DFT results

According to r2SCAN+U, Ag2MnF6 (P-3) has a volume of 13 Å³/atom. At the DFT (r2SCAN) level, SmOF (R-3m) shows a static dielectric constant of 12. At the r2SCAN with spin–orbit coupling level, Zn5Se4S (P3m1) shows a undoped Seebeck coefficient (900 K) of -776 μV/K. At the DFT (r2SCAN) level, LaKP₄O₁₂ (P2₁) shows an elastic constant (C11) of 76.4 GPa, an elastic constant (C12) of 15.1 GPa, an elastic constant (C13) of 34.2 GPa, an elastic constant (C22) of 82.7 GPa, an elastic constant (C23) of 27.3 GPa and an elastic constant (C33) of 89.0 GPa. At the r2SCAN+U level, V₄SrO₉ (P4/n) (remark: without LO-TO splitting) shows a highest zone-center phonon of 1035 cm-1. According to r2SCAN+rVV10, BaGaAlTe4 (P4/nbm) has a rms displacement at 298 K (Te, c) of 0.112 Å and a rms displacement at 298 K (Te, perpendicular to c) of 0.123 Å. At the DFT (r2SCAN) level, Ga₂FeSe₄ (P-42m) (T = 600 K) shows a lattice thermal conductivity (a) of 5.5 W/(m K), a lattice thermal conductivity (b) of 5.5 W/(m K) and a lattice thermal conductivity (c) of 4.4 W/(m K). At the HSE06 with spin–orbit coupling level, holes in Al₂GaScO₆ (C2/c) shows a Seebeck coefficient at 900 K (doping 1e+18 per cm³) of 796 μV/K, a Seebeck coefficient at 900 K (doping 1e+19 per cm³) of 598 μV/K, a Seebeck coefficient at 900 K (doping 1e+20 per cm³) of 400 μV/K and a Seebeck coefficient at 900 K (doping 1e+21 per cm³) of 202 μV/K.